DFT results

At the r²SCAN level, Li5NbO5 (C2/m) shows a computed VBM–CBM gap of 3.59 eV. According to HSE, ScAsO3 (R3m) has a computed VBM–CBM gap of 5.69 eV. According to HSE, hexagonal LiBH4 has a computed VBM–CBM gap of 8.13 eV. According to r²SCAN, Y2CTe (R-3m) has a computed VBM–CBM gap of 0.00 eV.